Calculated properties

Calculations on interstitial Cr in wurtzite CdS [P63mc] with r²SCAN+rVV10 with HSE06 band edges (remark: a lower state may be missing; less sure for a partly filled d or f shell; a charge may not be stable; an unsure finite-size correction) yield a triple donor level (+3/+2) above E$_v$ of 0.24 eV and a triple donor level (+3/+2) below E$_c$ of 1.99 eV.
Calculations on the point defect $\mathrm{Ir_{B}}$ in h-boron nitride with G₀W₀@r²SCAN + r²SCAN+rVV10 relaxation energies (remark: spin-orbit coupling matters here, and is left out; less sure for a partly filled d or f shell; the host's gap may be too narrow; not converged with the cell's size; not checked against measurements) yield a donor level (+1/0) above E$_v$ of 1.87 eV and an acceptor level (0/−1) above E$_v$ of 4.07 eV.
With dielectric-dependent range-separated hybrid r²SCAN, we obtain for Sn on S's site in free-standing monolayer PdS2 (pentagonal) (remark: such values missed their lab check) a donor level (+1/0) above E$_v$ of 0.13 eV, a donor level (+1/0) below E$_c$ of 2.63 eV, a defect level ε(+1/0) with respect to the vacuum level of -6.40 eV, an acceptor level (0/−1) above E$_v$ of 2.02 eV, an acceptor level (0/−1) below E$_c$ of 0.73 eV and a defect level ε(0/-1) with respect to the vacuum level of -4.50 eV.
With rev-vdW-DF2, we obtain for Zr adsorbed on free-standing single-layer 2H-WS$_2$ (remark: such values missed their lab check) a double donor level (+2/+1) above E$_v$ of -0.04 eV, a double donor level (+2/+1) below E$_c$ of 1.91 eV and a defect level ε(+2/+1) with respect to the vacuum level of -5.97 eV.